{"formula": "Be_Al substitutional defect at the 180° DW on (11-20) in wz-AlN", "case": "the armchair inversion boundary, charge -1, one defect per 107 Å² of wall", "xc": "r²SCAN+rVV10", "shortest Be bond length at the most stable site at the domain wall [Å]": 1.78, "q_Bader(Be) at the most stable domain-wall site [e]": 1.73, "minimum Be bond length in the lower-energy domain [Å]": 1.82, "AIM charge of Be (Bader partitioning) in the domain of lowest energy [e]": 1.73}